Simulation summary

As2BGa (R3m), at the lattice parameters of GaBP2 by PET-OMAD-S (machine-learned potential) => lowest ω_opt(Γ) (< 0 if imaginary) 52.86 cm^-1
Cs2SnI6 (Fm-3m) by WC (remark: without LO-TO splitting) => highest phonon wavenumber at q = 0 (without LO–TO splitting) 163 cm^-1